* TiN on InGaP2(110): r²SCAN with HSE06 band edges (remark: this method failed a lab check: a barrier's change between two contacts on one III–V crystal; this method failed a lab check: a barrier's change between two nitrides or other such compounds on Si or Ge) n-type Schottky barrier 0.605 eV, p-type Schottky barrier 1.13 eV